First-principles data

Ba2LaFeO6 [Fm-3m], neutral O vacancy, 30-atom cell
functional: HSE06
remark: not the ground state
calculated largest eigenvalue gap in the neighborhood of the Fermi level: 1.013 eV
calculated energy separation between the highest filled and lowest empty states: 0.000 eV
total spin moment per cell: 9 μ_B
highest spin magnetic moment among all atomic sites: 3.410 μ_B

Cu2HgO4 [I4_1/amd], neutral mercury antisite on the copper site, 28 atoms/cell
functional: r²SCAN+D4
calculated largest eigenvalue gap in the neighborhood of the Fermi level: 0.326 eV
calculated energy separation between the highest filled and lowest empty states: 0.326 eV

GeBi2Te4 [R-3m], In substituting for Bi, 1 in 8
functional: evGW@r²SCAN
calculated largest eigenvalue gap in the neighborhood of the Fermi level: 0.717 eV
calculated energy separation between the highest filled and lowest empty states: 0.717 eV
experimental value: undoped GeBi2Te4 (R-3m): band gap = 0.2 eV (0 K)

BaAl2S2Se2 [Cccm]
functional: HSE06
calculated largest eigenvalue gap in the neighborhood of the Fermi level: 4.314 eV
calculated energy separation between the highest filled and lowest empty states: 4.314 eV